Formula  System  Method  Fluorine 2p content of the orbital containing the added electron in the relaxed negative ion [%]  Chlorine 3s content of the orbital containing the added electron in the relaxed negative ion [%]  r_rms of the extra electron's orbital in the relaxed anion [Å]
gaseous ClF4  name: chlorine tetrafluoride  ωB97M-V//ωB97X-D3(BJ)  81  16  1.9